1. In-Ga-O in the amorphous phase (In:Ga at. ratio 1:2), In atom (bonded to 5 O; to 6 O without the defect; 3.85 Å from the defect) at interstitial H (charge -1; as H on metal; nearest metals Ga at 1.5 Å, Ga at 1.9 Å, Ga at 2.8 Å, In at 3.0 Å and Ga at 3.1 Å): HSE06 on r²SCAN geometries (remark: such values missed their lab check, which had only other elements; a learned potential made the glass; usually not the lowest form at this charge) C_Q(¹¹⁵In) -285 MHz